First-principles data

| Formula | Case | Theory | Remark | Result |
|---|---|---|---|---|
| solid Zn4(C5H9O)4(Et)4 (C5H9O has SMILES [O-]C1CCCC1) | molecular crystal, space group P21, 2 formula units per primitive cell | rev-vdW-DF2 | - | ⟨Zn–C⟩ 1.965 Å; ⟨Zn–O⟩ 2.093 Å; closest approach of hydrogen atoms in different molecules 2.10 Å; nearest C–H distance between neighboring molecules 2.78 Å; closest approach of carbon atoms in different molecules 3.60 Å; nearest Zn–C distance between neighboring molecules 4.08 Å |
| octafluorocyclobutane adsorbed on β-Si3N4(0001) with 6.0 NH2 and 6.0 NH per nm² | coverage 0.67 per nm², intact | r²SCAN+rVV10 | - | shortest adsorbate-surface F(ads)···H(surf) contact (non-bonded) 2.31 Å |
| free-standing (112) slab of tetragonal (P42/nmc) ZrO2 with 8 cation layers | indexed on a 3.6 × 3.6 × 5.2 Å cell, with 1 H2O taken up on each face per 37 Å² cell | r²SCAN+rVV10 | not checked against measurements; it may have no barrier to the lower form; only metastable | surface stress along the 5.08 Å cell edge (tensile positive) -1.57 N/m; surface stress σ_s perpendicular to the 5.08 Å cell vector (negative if compressive) 2.60 N/m; absolute in-plane shear surface stress parallel to the 5.08 Å cell edge 0.05 N/m |
| GaAs (gallium arsenide) | vacancy on the As sublattice, charge 0, spin 1/2, about Cs symmetry, nucleus: Ga with 3 As at 2.48 to 2.49 Å, with the most spin | HSE06 hybrid DFT | this charge is never the stable one | Voronoi atomic spin population ρ 0.406 electrons; atomic s spin population ρ_s (PAW sphere) 0.133 electrons; p-projected spin magnetization within the atom's PAW sphere 0.172 electrons; atomic d spin population ρ_d (PAW sphere) -0.001 electrons |
| Br-adsorbed Au(100) (θ = 8.9 Br/nm², initially adsorbate-free surface) | removal of one surface atom as AuBr(g), 1.34 nm² cell | RPBE//r²SCAN+rVV10 | not checked against measurements; a rebuilt layer, which a real surface needn't reach; an upper bound | lowest removal energy found among the sites, with any ligands supplied by the surface 0.83 eV |
| 6-cation-layer rutile (P42/mnm) GeO2(101) slab in vacuum | at +2% biaxial strain, bare | r²SCAN+rVV10 | not checked against measurements | in-plane σ_bulk parallel to the 4.49 Å cell edge at the same strain (σ > 0 in tension) 7.24 GPa; yy component of the bulk stress tensor at equal strain (x along the 4.49 Å cell vector, z along the film normal, positive for tension) 8.74 GPa; absolute off-diagonal in-plane stress σ_xy of the equally strained bulk crystal (x ∥ 4.49 Å lattice vector) 0.00 GPa; surface stress along the 4.49 Å cell edge (tensile positive) 0.01 N/m; surface stress σ_s perpendicular to the 4.49 Å cell vector (negative if compressive) -6.86 N/m; absolute in-plane shear surface stress parallel to the 4.49 Å cell edge 0.00 N/m |
| amorphous InGaZnO4 (cooled at 270 K/ps) | In atom (neighbours O at 2.04, 2.08, 2.08 and 2.09 Å; nearest metal In at 3.12 Å; 2.55 Å from the defect) at interstitial H (charge +1; as a hydroxyl; nearest metals Zn at 2.4 Å, In at 2.6 Å, Ga at 2.6 Å, In at 2.8 Å and In at 2.9 Å) | r2SCAN meta-GGA | such values missed their lab check, which had only other elements; a learned potential made the glass | C_Q (e²qQ/h) of ¹¹⁵In -252 MHz; asymmetry parameter of the nuclear quadrupole interaction 0.50 |
| Se(CF3)⁺ + Cl + 2e⁻ channel in electron ionization of gaseous Se(CF3)Cl | - | B2GP-PLYP-D3(BJ)//ωB97X-D3(BJ) | not checked against measurements | 0 K thermochemical limit for the reaction 12.43 eV |
| gas-phase reaction HfBr4 + H2O → HfBr3(OH) + HBr | - | transition-state theory on ωB97M-V//PBE0-D3(BJ) | not checked against measurements; the barrier from the reactants' complex may be much higher | base-10 logarithm of the per-molecule reaction rate in s⁻¹ at 200 °C and p(co-reactant) = 100 Pa 1.3; base-10 logarithm of the per-molecule reaction rate in s⁻¹ at 300 °C and p(co-reactant) = 100 Pa 1.7; base-10 logarithm of the per-molecule reaction rate in s⁻¹ at 400 °C and p(co-reactant) = 100 Pa 2.0 |
| surface reaction COH_ads → OH_ads + C_ads at the Si-terminated (111) surface of CoSi2 | - | harmonic transition-state theory on r²SCAN+rVV10//rev-vdW-DF2 | the same calculation in rev-vdW-DF2 missed its lab check on barriers | 200 °C forward rate constant, log10(k/s⁻¹) 1.7; 300 °C forward rate constant, log10(k/s⁻¹) 3.7; 400 °C forward rate constant, log10(k/s⁻¹) 5.0 |
| 4H-silicon carbide | vacancy on the Si sublattice neighboring an interstitial H atom, 4H polytype, charge 0, spin 3/2, on the hexagonal site of Si, about C3v symmetry, nucleus: Si with 4 C at 1.88 to 1.89 Å, 4.61 Å from the atom with the most spin, mean of 3 alike | PBEsol on HSE06 geometries | a state with opposed spins is lower; not HSE06's ground state | Voronoi atomic spin population ρ 0.008 electrons |
| reaction Ti(CH3CH(CH3)O)4(NH3)* → Ti(CH3CH(CH3)O)3(NH3)* + CH3CH(CH3)O* on N/Ti-terminated TiN(100) | - | rev-vdW-DF2 | this method puts whole depositions too far uphill | reaction energy for separately adsorbed reactants and products 0.82 eV |
| Si (silicon) | interstitial Fe atom neighboring an interstitial H atom, charge +2, spin 3/2, about Cs symmetry | r²SCAN on HSE06 geometries | - | N↑ − N↓ summed over all Fe atoms 2.54 electrons; N↑ − N↓ summed over all H atoms 0.00 electrons; N↑ − N↓ summed over all Si atoms 0.46 electrons |
| CF on fluorinated monoclinic HfO2(-111) with 18.3 F/nm² | coverage 0.76 per nm², intact | HSE06-D3//r²SCAN+rVV10 | not checked against measurements; the surface is metastable, as it has a lower form; at best metastable, as a reacted form is lower in r2SCAN+rVV10; a bond of the surface opens | E_ad (negative values indicate attraction to the surface) -1.17 eV |
| reaction Mo((CH3)3CN)2(N(CH3)2)(NH2)* + H* → Mo((CH3)3CN)2(NH2)* + HN(CH3)2* on Mo/N-terminated β-Mo2N(001) | - | RPBE//rev-vdW-DF2 | this method puts whole depositions too far uphill; the program warned about an electronic state | reaction energy for separately adsorbed reactants and products 0.20 eV |
| the gas-phase dissociative electron attachment e⁻ + MoO2Cl2(AsH3) → MoO2Cl(AsH3)⁻ + Cl | - | ωB97M-V//ωB97X-D3(BJ) | not checked against measurements; a ground state's spin is unsure | 0 K thermochemical limit for the reaction 1.39 eV |